[PBEsol on r2SCAN geometries] V on W's site in amorphous W2C, mean over sites (remark: not checked against measurements; a learned potential made the glass; sites were chosen for an easy hop of the host's atom): energy gained on bringing a W vacancy from far away to a neighbouring site = -0.18 eV, vacancy-mediated migration barrier into an adjacent W vacancy = 0.71 eV, activation energy offset from tungsten self-diffusion by vacancy hopping (migration energy difference minus vacancy binding energy) = 0.11 eV